Computed values

Q: What does transition-state theory on rev-vdW-DF2//r2SCAN+rVV10 give for the reaction Ru(PhEt)(Et-chd) → Ru(PhEt)* + Et-chd* (Ru(PhEt)(Et-chd) = (1-ethyl-1,4-cyclohexadiene)(ethylbenzene)ruthenium) at a full inhibitor layer of aniline (bound by aniline → C6H6N* + ½ H2; 5.4 per nm²) on bare Cu(111) slab (cell footprint 1.48 nm², gas pressure set to 10 Pa) (remark: not checked against measurements; a surface atom is drawn up, over an unknown barrier; from a constrained structure, not a true saddle; the final products' energy is unknown; with estimated vibrations)?
A: The log10(r$_{net}$ / s⁻¹) per site at 150 °C, competing reactions neglected is -36.6, the log10(r$_{net}$ / s⁻¹) per site at 250 °C, competing reactions neglected is -29.5 and the log10(r$_{net}$ / s⁻¹) per site at 350 °C, competing reactions neglected is -24.7.

Q: What does transition-state theory on HSE06-D3(BJ)//r2SCAN+rVV10 give for the reaction HfCl4 → HfCl3* + Cl* at a full inhibitor layer of aniline (bound by aniline → aniline*; 3.3 per nm²), less one molecule per cell, on amorphous HfO$_2$ surface with 6.7 F atoms per nm² (cell footprint 1.19 nm², gas pressure set to 10 Pa) (remark: not checked against measurements; a lower path may exist; from a constrained structure, not a true saddle; in the adsorbed product the ligand only bridges to the surface; one patch of a glass that a learned potential made; the product can fall back, so it assumes a further step that takes 1 s; the rate leaves out the wait in a deeper state, so may be far too fast; the slab has a lower form; the top may be a constrained point on the way into the layer; the top of the way in, as none of the reaction's own was located; with estimated vibrations)?
A: The log10(r$_{net}$ / s⁻¹) per site at 150 °C, competing reactions neglected is 4.1, the log10(r$_{net}$ / s⁻¹) per site at 250 °C, competing reactions neglected is 4.0 and the log10(r$_{net}$ / s⁻¹) per site at 350 °C, competing reactions neglected is 3.1.